With RPBE//r2SCAN+rVV10, we obtain for the reaction H(surface) + HI(g) → I(surface) + H2(g) on Si<sub>0.5</sub>Ge<sub>0.5</sub>(100)-(2×1), one H per dimer atom, with 3.3 H per nm² then replaced by I (surface unit cell of 1.23 nm²) (remark: r2SCAN+rVV10 missed its lab check on metals; one random arrangement of the alloy) a cumulative average reaction energy up to this coverage, starting from zero of -0.73 eV and an average reaction energy from 1.6 per nm² to this coverage of -0.69 eV.
Calculations on a free-standing 0.43 nm thick (0001) film of TaN in P-6m2 (3 atomic layers, both faces Ta-terminated, 300 K, current along [11-20]) with r2SCAN (remark: not checked against measurements; magnetic here, unlike the bulk, perhaps spuriously; functionals differ widely on its moments) yield a ballistic-limit G/W of 6.90 G₀/nm, an area-specific ballistic conductance G<sub>bal</sub>/A of 1.23 ×10¹⁵ S/m², a specific ballistic conductance (G/A) divided by its bulk value of 34.5, a relative conductivity σ/σ<sub>bulk</sub> (constant-τ approximation, same τ for both) of 30.2 and a majority-spin fraction of the ballistic conductance of 26 %.
Calculations on C-site Cl in 3C-SiC (3C polytype, charge +2, spin 1/2, about Td symmetry, nucleus: C with 4 Si at 1.87 to 1.89 Å, 3.57 Å from the atom with the most spin, mean of 6 alike) with DD-PBE0 on HSE06 geometries (remark: the cell is far too small for this state) yield a carbon-13 contact hyperfine coupling of 18.2 MHz, a dipolar ¹³C hyperfine coupling constant T (A∥ = a<sub>iso</sub> + 2T) of -0.04 MHz and a Voronoi atomic spin population ρ of 0.003 electrons.
Calculations on Si<sub>2</sub>Cl<sub>6</sub>* dissociation to SiCl<sub>2</sub>SiCl<sub>3</sub>* + Cl* on the CoSi(100) surface exposing both Co and Si with harmonic transition-state theory on optB88-vdW//rev-vdW-DF2 (remark: the same calculation in rev-vdW-DF2 missed its lab check on barriers; an adsorbate has partly split) yield a log10(k<sub>rev</sub>/s⁻¹) at 300 °C, per site at unit coverages of 5.6.
Calculations on thermal ALD of Mo on Mo(110) from MoH2(EtCp)2, then O2, then H2 (doses: 10 Pa for 2 s then 100 Pa for 10 s then 100 Pa for 10 s, with 5 s purges) with a mean-field microkinetic model on r2SCAN+rVV10//rev-vdW-DF2 (worse than guessing on published processes) (remark: this model missed its lab check; the precursor already loosens a ligand as it lands; the model has no sink for the precursor's carbon, so any that stays limits growth; saturation is unsure, as dense layers rebuild the surface) yield a lower bound of the atomic layer deposition temperature window, scanned over 50–400 °C of 275 °C.
Calculations on decomposition of adsorbed CH<sub>3</sub>C(O)NCH to adsorbed CH<sub>3</sub>C(O)N and adsorbed CH on the Ni(111) surface with harmonic transition-state theory on RPBE//rev-vdW-DF2 yield a base-10 logarithm of the forward reaction rate constant in s⁻¹ at 200 °C of 1.8, a base-10 logarithm of the forward reaction rate constant in s⁻¹ at 300 °C of 3.8, a base-10 logarithm of the forward reaction rate constant in s⁻¹ at 400 °C of 5.2 and a log10(k<sub>rev</sub>/s⁻¹) at 300 °C, per site at unit coverages of -0.5.
Calculations on Rb<sub>2</sub>LaNb<sub>2</sub>O<sub>7</sub> in No. 63 (r2SCAN-relaxed structure, c < b < a) with r2SCAN + Boltzmann transport with a constant mean free path (remark: not checked against measurements) yield a three-axis average of the transverse orbital MR at a field-mean free path product of 100 T nm of 0.52 %, a three-axis average of the transverse orbital MR at a field-mean free path product of 1000 T nm of 30 %, an orbital magnetoresistance with field parallel to current (average of three axes, B times mean free path = 100 T nm) of 0.81 % and an orbital magnetoresistance with field parallel to current (average of three axes, B times mean free path = 1000 T nm) of 20 %.
With r2SCAN, we obtain for H at an interstitial site neighboring O-site C in alpha-Al<sub>2</sub>O<sub>3</sub> (charge -1, C1 symmetry, local vibrational mode: the highest of 4, mainly a stretch of C-H) an anharmonic fundamental frequency in the independent-mode approximation of 3101 cm⁻¹, an anharmonic first-overtone frequency of 6098 cm⁻¹, an anharmonic fundamental ν<sub>01</sub> after H → D isotopic substitution of 2288 cm⁻¹, an anharmonicity-corrected H/D isotopic wavenumber ratio of 1.355 and a (ν<sub>anh</sub> − ν<sub>harm</sub>)/ν<sub>harm</sub> of -3.3 %.
Calculations on Sn in place of one Pt atom in the top plane of the Pt(111) surface with r2SCAN+rVV10 on rescaled rev-vdW-DF2 geometries (remark: the same calculation in rev-vdW-DF2 missed its lab check on pure metals) yield a formation energy of substitutional Sn on the Pt site (relative to bulk solid α-Sn and Pt) of -2.30 eV and an energy of the impurity at this site relative to the same kind of site 4.6 Å deep (negative means more stable here) of -0.80 eV.
With PBEsol + transition-state theory with r2SCAN vibrations, we obtain for TiSi<sub>2</sub> in No. 63 (at stoichiometry) (remark: the same calculation in r2SCAN missed its lab check on diffusion in compounds; leaves out a mechanism that could be faster; a lower path may exist) an E<sub>a</sub> of the formula-unit net-transport diffusivity (not tracer) at 300 °C, ∥ a of 4.37 eV, a base-10 logarithm of the formula-unit diffusion coefficient for net, non-tracer transport parallel to a, in cm²/s, at 100 °C of -57.9, a base-10 logarithm of the formula-unit diffusion coefficient for net, non-tracer transport parallel to a, in cm²/s, at 300 °C of -37.3 and a base-10 logarithm of the formula-unit diffusion coefficient for net, non-tracer transport parallel to a, in cm²/s, at 400 °C of -31.6.
Calculations on an O atom (bonded to 3 Ga at 1.84 to 1.98 Å) (the 3rd highest in coupling of 4 such) in a-In-Ga-O (cation ratio In:Ga = 1:5) (pristine structure from quench run 1) with LAK on r2SCAN geometries (remark: such values missed their lab check; a learned potential made the glass) yield a ¹⁷O NMR quadrupolar coupling parameter C_Q of 5.43 MHz.
With rev-vdW-DF2, we obtain for the (01-11) Ni<sub>2</sub>Al<sub>3</sub> surface in No. 164 (outer planes as cut: Ni/Al/Al/Ni at depths of 0.0/0.4/1.4/1.8 Å, axes: 4.0 × 4.0 × 4.9 Å) (remark: not checked against measurements) an E<sub>surf</sub> (at mid-range chemical potentials) of 2.5 J m-2, an E<sub>surf</sub> (Al-poor limit) of 2.5 J m-2 and an E<sub>surf</sub> (Al-rich limit) of 2.6 J m-2.
Calculations on a metal with a share of the trapped electrons at interstitial H (charge -1; with two electrons trapped on metals) in amorphous InGaZnO_x (In/Ga/Zn molar ratio 1/3/2) with r2SCAN (remark: such values missed their lab check, which had only other elements; a learned potential made the glass; some sites may ionize in a larger cell; some sites include a lasting rearrangement of the glass; most sites are probably less stable than at charge +1) yield a mean abs(C_Q) of ¹¹⁵In over 14 sites where the atom is In of 317 MHz, a magnitude of the ¹¹⁵In NQCC C_Q, lowest of 14 In-occupied sites of 186 MHz, a largest ¹¹⁵In NMR quadrupolar coupling magnitude C_Q among 14 sites where the atom in question is indium of 508 MHz, a SD (1σ) of abs(C_Q) for ¹¹⁵In over 14 In sites of 100 MHz, an unsigned ¹¹⁵In QCC (C_Q), avg. of the 5 sites with In–O CN of 3 of 289 MHz and an unsigned ¹¹⁵In QCC (C_Q), avg. of the 6 sites with In–O CN of 4 of 353 MHz.
Calculations on the reaction Sc (adatom) + Ga (top layer) → Sc (top layer) + Ga (adatom) (incorporation of an adatom) on clean (10-10)-oriented GaN surface (surface cell area 1.32 nm²) with r2SCAN+rVV10 (remark: not checked against measurements) yield a ΔE<sub>inc</sub> (negative if favourable) of -1.64 eV.
Calculations on the reaction H2* + Cl* → HCl* + H* on Si-terminated Mo3Si(110) with RPBE//rev-vdW-DF2 (remark: not checked against measurements) yield a Δ<sub>r</sub>E for separately adsorbed species of 1.02 eV.
Calculations on a single Rh adatom at a B step (with a triangular microfacet), with In in every second site of its edge, of Rh(111) with PBEsol (remark: the same calculation in r2SCAN+rVV10 missed its lab check on barriers; the adatom is metastable, as it's lower once it enters or rearranges the surface; the added element's arrangement is assumed) yield a migration barrier on the upper terrace, by hopping of 0.202 eV, an E<sub>a</sub> for hopping along the step foot of 0.722 eV, an E<sub>a</sub> for step descent by hopping (initial state at the upper step edge) of 1.052 eV, an ES barrier for descent by hopping, E<sub>saddle</sub>(step) − E<sub>saddle</sub>(terrace) of 0.861 eV, an E<sub>ex</sub> for descent of the step (from the upper edge) of 0.240 eV and an ES barrier for descent by exchange, E<sub>saddle</sub>(step) − E<sub>saddle</sub>(terrace) of 0.050 eV.
With r2SCAN+rVV10, we obtain for the band of the rock of CH2 bonded to two C (mixed with the rock of CH3 bonded to C; one mode per cell) at the reacting site after the step O-H* + Ru(EtCp)(dmpd) → O-Ru(EtCp)* + Hdmpd (dmpd = 2,4-dimethylpentadienyl) on α-cristobalite SiO<sub>2</sub>(101) slab bearing 4.9 single silanols (≡Si-OH) per square nanometer of surface (1.6 nm² supercell) (remark: not checked against measurements; the product may have lower forms) an absolute IR intensity A per cell (E-field perpendicular to the surface) of 4.1 km/mol.
With RPBE on rescaled r2SCAN geometries, we obtain for an unsupported 2.99-nm-thick nanosheet with (0001) faces, made of Ru in No. 194 (thickness: 14 atomic layers, top-side adsorbate: ordered O at 7.9 atoms/nm², temperature: 300 K, transport direction: [11-20]) (remark: not checked against measurements; a slightly lower magnetic state may exist) a G<sub>ball</sub>/W (ΔE<sub>F</sub> = -0.2 eV) of 47.9 G₀/nm, a G<sub>ball</sub>/W (ΔE<sub>F</sub> = -0.1 eV) of 48.6 G₀/nm, a G<sub>ball</sub>/W (ΔE<sub>F</sub> = +0.1 eV) of 50.3 G₀/nm and a G<sub>ball</sub>/W (ΔE<sub>F</sub> = +0.2 eV) of 51.1 G₀/nm.
With RPBE-D3//r2SCAN+rVV10, we obtain for H<sub>2</sub>S on the hydroxylated (0001) surface of hexagonal La<sub>2</sub>O<sub>3</sub> carrying 10.0 OH groups per nm² (molecularly adsorbed at 0.83 per nm²) (remark: not checked against measurements; one of several forms of this termination; the surface is metastable, as it has a lower form; at best metastable, as a reacted form is lower in r2SCAN+rVV10) an E<sub>ads</sub> (negative for stable adsorption) of -0.43 eV.
With HSE06 (partly with r2SCAN force constants) + T-matrix and Boltzmann transport, we obtain for Mg-site Hf in MgO (charge state +2, free-carrier scattering neglected) (remark: the same calculation in r2SCAN missed its lab check on dopants that give free carriers; the defect's scattering is probably a little low) a concentration of defects at which the phonon thermal conductivity at 300 K falls by 10% of 1.6e+19 per cm³ and a concentration of defects at which the phonon thermal conductivity at 300 K falls by 50% of 2.2e+20 per cm³.
Calculations on tricarbonyl(cycloheptatriene)molybdenum adsorbed on a full inhibitor layer of acetylacetone (enol) (bound by Hacac + NH2* → C5H7O2* + NH3; 3.4 per nm²), less one molecule per cell, on amorphous Si3N4 with 4.3 NH2 and 4.3 NH per nm² (1.16 nm² cell, gas at 10 Pa) with transition-state theory on ωB97M-V//r2SCAN+rVV10 (remark: not checked against measurements; one patch of a glass that a learned potential made; the slab has a lower form; with estimated vibrations) yield a lg θ<sub>eq</sub> for molecular adsorption at 250 °C, with no reactions considered of -6.6.
Calculations on the aqueous half-reaction [Ir(OH)5(H2O)]⁻ + H⁺ + e⁻ ⇌ [Ir(OH)4(H2O)2]⁻ with ωB97M-V/SMD//B3LYP-D4 with 12 explicit outer waters (remark: the method's mean absolute error on like measurements is 0.19 V) yield an E° vs SHE of 0.82 V.
Calculations on Hf<sub>0.5</sub>Zr<sub>0.5</sub>O<sub>2</sub> in the tetragonal P42/nmc structure with Sr replacing 3.12% of the cations, charge-balanced by vacancies on 1.56% of the O sites (ε<sub>xx</sub> = ε<sub>yy</sub> = 0% referred to the polar phase's (111) plane, this phase's own lowest-energy orientation, one SQS realization, Zr<sub>16</sub>Hf<sub>15</sub>SrO<sub>63</sub>) with r2SCAN+rVV10 yield an effective coordination number of Sr of 7.3, a mean bond distance of Sr to its bonded neighbours of 2.470 Å, an effective coordination number of Hf of 6.5, a mean bond distance of Hf to its bonded neighbours of 2.131 Å, an effective coordination number of Zr of 6.6 and a mean bond distance of Zr to its bonded neighbours of 2.149 Å.
With HSE06, we obtain for interstitial Cl in amorphous In-Ga-Zn oxide (In:Ga:Zn = 1:1:4) (at a site where it rests at charge -1 as a chloride ion, with Cl bonded to Zn at 2.49 Å, Zn at 2.59 Å, Zn at 2.60 Å, Fermi level at the conduction band minimum, against ½Cl2) (remark: a learned potential made the glass; not checked against measurements; one site in one model) an energy required to form the defect in charge state -1 of -0.84 eV.
With HSE06, we obtain for H at an interstitial site neighboring Ga-site Fe in GaN (q = +1, S = 5/2, approximately C_3v symmetry) a total net spin on iron atoms of 3.99 electrons, a total net spin on gallium atoms of 0.09 electrons, a total net spin on hydrogen atoms of 0.03 electrons and a total net spin on nitrogen atoms of 0.88 electrons.
With ωB97M(2)//PBE0-D3(BJ), we obtain for the gas-phase reaction ZrBr4 + HF → ZrFBr3 + HBr (remark: not checked against measurements; the barrier from the reactants' complex may be much higher) a one-step barrier height in enthalpy at 298 K with respect to the free reactants of 8.8 kJ/mol.
With r2SCAN ΔSCF on r2SCAN+rVV10 geometries, we obtain for a Ti atom (bonded to 4 Cl, and to N of the surface) of intact adsorbed TiCl4 on pristine TiN(100) (surface concentration Γ = 0.86 nm⁻²) (remark: its lab check passed, but had no case like this; less sure for a transition metal in a compound) a Ti 2p3/2 binding energy shift relative to the substrate peak of 0.11 eV, a ΔBE_initial(Ti 2p3/2) vs. substrate peak of 0.44 eV and a relaxation contribution to the Ti 2p3/2 chemical shift with respect to the substrate peak of -0.33 eV.
Calculations on a C atom (in C11H21O2; bonded to 2 C and O) of reacted 2,2,6,6-tetramethyl-3,5-heptanedione (enol) (turned into C11H21O2 (with H from the slab, on Si)) on Si(100)-(2×1) with the dangling bond of every dimer atom saturated by one H (surface concentration Γ = 0.42 nm⁻²) with r2SCAN ΔSCF on r2SCAN+rVV10 geometries (remark: not checked against measurements; other products may be lower) yield a core-level C 1s binding-energy shift (relative to C bonded to O and 2 C in gaseous Hthd, 1.32, 1.37 and 1.51 Å from its heavy neighbours) of -1.75 eV, an initial-state part of the C 1s shift (relative to C bonded to O and 2 C in gaseous Hthd, 1.32, 1.37 and 1.51 Å from its heavy neighbours) of -0.67 eV and a final-state (screening) part of the C 1s shift (relative to C bonded to O and 2 C in gaseous Hthd, 1.32, 1.37 and 1.51 Å from its heavy neighbours) of -1.08 eV.
Calculations on a shorted PbTiO<sub>3</sub> FeCAP (P4mm phase, (001) orientation) with SrO-terminated SrRuO<sub>3</sub>(001) on both sides (17 cation planes thick, ending in TiO2, cubic perovskite SrRuO3 strained to fit the film, abrupt single-domain model, with Al in place of all the outermost cations at its top interface, polarized toward the top interface) with PBEsol on r2SCAN+rVV10 geometries (remark: the same calculation in HSE06 missed its lab check; carriers spilled into the film in r2SCAN+rVV10, so barriers and fields reflect a pinned band edge, not the interface) yield an electron Schottky barrier height with polarization pointing away from the interface of 1.68 eV, an n-type Schottky barrier with polarisation pointing towards the interface of 0.75 eV, a hole SBH at the interface on the tail side of the polarization vector of -0.02 eV and a p-type Schottky barrier with polarisation pointing towards the interface of 0.91 eV.
Calculations on beta1-Ni<sub>3</sub>Si with PBEsol + Boltzmann transport (remark: the same calculation in r2SCAN missed its lab check) yield an electron-phonon resistivity ρ<sub>e</sub>-ph at T = 295 K of 34.7 micro-ohm cm, an electron-phonon resistivity ρ<sub>e</sub>-ph at T = 373 K of 41.0 micro-ohm cm and an electron-phonon resistivity ρ<sub>e</sub>-ph at T = 673 K of 56.6 micro-ohm cm.
Calculations on ion-pair production in the gas phase (e + GeH<sub>2</sub>(PH<sub>3</sub>) → GeH(PH<sub>3</sub>)⁺ + H⁻ + e) with B2GP-PLYP-D3(BJ)//ωB97X-D3(BJ) (remark: not checked against measurements) yield a reaction threshold energy from thermochemistry at 0 K of 9.03 eV.
With r2SCAN, we obtain for the O self-interstitial neighboring H at an interstitial site in bixbyite In<sub>2</sub>O<sub>3</sub> (charge +1, atom: In with 7 O at 2.12 to 2.35 Å, 2.2 Å from the defect) a ground-state partial charge on indium from Bader analysis of 1.96 e and a shift in the QTAIM atomic charge of In from its value in the defect-free crystal of 0.03 e.